Al4PtCo2Ru [R-3m, no. 166], V_Co (q = 0) center, periodic cell with 32 atoms | r2SCAN meta-GGA | electronic density of states near the Fermi level (within about 0.4 eV): 0.343 states/eV per atom
Ir3RuY2Si4 [P-4m2, no. 115], Ge_Si center (site 2 of 3), 1-in-16 replacement | GGA-PBEsol | electronic density of states near the Fermi level (within about 0.4 eV): 0.497 states/eV per atom
W5Nb3 [Im-3m, no. 229] | HSE06 hybrid DFT | electronic density of states near the Fermi level (within about 0.4 eV): 0.440 states/eV per atom
SnIrSr5N2 [P4/mmm, no. 123] | r²SCAN+D3(BJ) (remark: not the ground state) | electronic density of states near the Fermi level (within about 0.4 eV): 0.287 states/eV per atom | spin polarisation in the vicinity of the Fermi level: 0.37 % | largest on-site spin moment: 0.787 μ_B
Ni11SbGe4S16 [I-4m2, no. 119] | r²SCAN+SOC | electronic density of states near the Fermi level (within about 0.4 eV): 0.727 states/eV per atom
Y2La3Se6 [C2/m, no. 12], S_Se center (next to 3 Y), 1-in-18 replacement | HSE06+D3(BJ) | electronic density of states near the Fermi level (within about 0.4 eV): 0.257 states/eV per atom
Ti2ZrHfAs2 [I4mm, no. 107], As_Zr (q = 0) center, periodic cell with 30 atoms | r2SCAN meta-GGA | electronic density of states near the Fermi level (within about 0.4 eV): 0.552 states/eV per atom
Mn4CoCu3Zn8 [Fmmm] | GGA-PBEsol | electronic density of states near the Fermi level (within about 0.4 eV): 0.552 states/eV per atom | spin polarisation in the vicinity of the Fermi level: -37.54 % | largest on-site spin moment: 2.963 μ_B
Ga13C2 [R-3m] | r2SCAN meta-GGA | electronic density of states near the Fermi level (within about 0.4 eV): 0.287 states/eV per atom | modulus of rigidity (Hill average): 36.02 GPa | isotropic Young's modulus in the Voigt–Reuss–Hill (VRH) scheme: 93.27 GPa | elastic stiffness c11: 120.8 GPa | elastic stiffness c12: 51.15 GPa | elastic stiffness c13: 49.23 GPa
Pd2PtSrAs [C2/m, no. 12] | BLYP | electronic density of states near the Fermi level (within about 0.4 eV): 0.467 states/eV per atom
Ti4In9Hg [Pm], close pair | r²SCAN+SOC (remark: doubtful: the average over energy may be far from the value at the Fermi level itself, and can even change the other way) | electronic density of states near the Fermi level (within about 0.4 eV): 0.675 states/eV per atom
AsP2S6 [P-31m, no. 162] | r²SCAN+rVV10 | electronic density of states near the Fermi level (within about 0.4 eV): 0.332 states/eV per atom | energy relative to the composition-weighted average of AsS2 and PS2 in their P-3m1 forms: -16.68 meV atom⁻¹
Ga2Pt9Y [P4/mmm, no. 123], H_i (q = 0) center, periodic cell with 24 atoms | vdW-DF2 | electronic density of states near the Fermi level (within about 0.4 eV): 0.511 states/eV per atom
BiZrSc [I4/mmm, no. 139], Ta_Zr center, 1-in-10 replacement | optB88-vdW | electronic density of states near the Fermi level (within about 0.4 eV): 0.956 states/eV per atom
Co5Ga3Sn2 [P21/m] | BEEF-vdW | electronic density of states near the Fermi level (within about 0.4 eV): 1.069 states/eV per atom
Sn2Ca4N [I4_1/amd, no. 141] | HSE12s | electronic density of states near the Fermi level (within about 0.4 eV): 0.402 states/eV per atom